Calculations on initially bare α-quartz SiO2(0001), closed by siloxane bridges, after replacing 3.5 O per nm² by S (in-plane supercell area: 1.44 nm2) with r²SCAN+rVV10 yield a change in the vacuum level from the unmodified surface, with potentials aligned deep in the slab of -0.02 eV.

Calculations on an O atom (bonded to 4 In; 2.47 Å from the defect) at an O vacancy holding one H (charge -1; as H on metal; the missing O was bonded to 3 In and 1 Ga; nearest metals In at 1.9 Å, In at 2.0 Å, Ga at 2.1 Å, In at 2.7 Å and Ga at 3.7 Å) in non-crystalline In-Ga oxide of metal composition In:Ga = 3:1 with r²SCAN (remark: not checked against measurements; a learned potential made the glass; it may ionize in a larger cell; metals trap two of the electrons, and in HSE06 such forms are almost never as stable as charge +1; without the cell's charged background, about 0.2 eV higher per unit of positive charge; with the core hole its sign may differ) yield an O 1s binding energy shift in the initial-state approximation, relative to the O mean in the pristine film of 0.48 eV and an O 1s BE shift (initial state only, same atom, defective minus pristine) of 0.20 eV.

Calculations on Ti(0001) with one Ti atom 2.2 Å below the surface replaced by H (H in a side position in the vacancy, including vacancy formation) with BEEF-vdW on rescaled rev-vdW-DF2 geometries (remark: the same calculation in rev-vdW-DF2 missed its lab check on pure metals; magnetic, but relaxed without spin; a whole plane shifted sideways, so it may depend on the slab's size; metastable, as a structure with a displaced host atom lies over 1 eV lower) yield a substitutional energy of H in place of Ti (H from ½ H<sub>2</sub> gas, Ti to bulk Ti) of 1.43 eV and a segregation energy relative to the equivalent site 4.5 Å below the surface (negative if this site is favored) of -0.13 eV.

With rev-vdW-DF2//r²SCAN+rVV10, we obtain for the etch step (*Ge)2SiF2 + F2(g) → (*Ge)SiF3 + *GeF (F2 breaking the Si-Ge back bond; once the site has reacted with 1 F2) on Si<sub>0.5</sub>Ge<sub>0.5</sub>(100)-2×1 capped with one F per dimer atom (Si site, starting bonds (Å): F 1.58, F 1.59, Ge 2.37, Ge 2.37, cell 1.22 nm²) (remark: not checked against measurements; one random arrangement of the alloy) a ΔE<sub>ads</sub> before reaction (negative if bound) of -0.14 eV.

With rev-vdW-DF2, we obtain for NH-precovered Mo(321) (14.4 NH per nm²) with adsorbed NH<sub>3</sub> (periodic surface cell of 1.11 square nanometres) (remark: the search may have missed a lower arrangement of the layer) a net QTAIM charge on the adsorbate of 0.05 e, a ΔWF on adsorption of -0.54 eV and a highest-frequency harmonic mode of the adsorbate of 3435 cm⁻¹.

Calculations on the ligand transfer F* + Si(CH3)3(NMe2) → NMe2* + SiF(CH3)3, which hands NMe2 to a top Mg atom (originally bonded to 5 F) on MgF<sub>2</sub> (110) (in-plane supercell area: 1.58 nm2) with r²SCAN+rVV10 yield an interatomic N-Mg distance in the activated complex (bond made by the reaction) of 2.09 angstrom, an interatomic Si-F distance in the activated complex (bond made by the reaction) of 1.76 angstrom, a Si-N separation at the saddle point (bond broken in the reaction) of 2.75 angstrom, a F-Mg interatomic distance at the saddle point, shorter of two bonds the reaction breaks of 2.11 angstrom, a F-Mg distance at the transition state, a bond that the reaction breaks, longer of two of 2.14 angstrom and a lower-bound estimate of the imaginary harmonic frequency at the transition state of 76 cm⁻¹.

Calculations on the point defect Ag<sub>i</sub> in tetragonal PTO with r²SCAN yield a nearest-neighbour distance d<sub>NN</sub> of Ag (neighbour: O), charge +3 of 1.97 angstrom and a nearest-neighbour distance d<sub>NN</sub> of Ag (neighbour: O), charge +1 of 2.31 angstrom.

With r²SCAN, we obtain for the H<sub>i</sub>–V<sub>O</sub> center in wurtzite beryllium oxide (charge state -3) (remark: such values missed their lab check, which had only other elements; functionals differ on Be's initial-state shifts) an initial-state Be 1s core-level binding energy shift relative to the pristine crystal for an atom 2.7 Å from the defect center (higher value of 2 inequivalent site types at that distance) of -1.62 eV, an initial-state chemical shift of the beryllium 1s binding energy for one atom 2.8 Å from the centre of the defect, referenced to the perfect lattice of -2.55 eV and an initial-state chemical shift of the beryllium 1s binding energy for one atom 2.9 Å from the centre of the defect, referenced to the perfect lattice of -1.92 eV.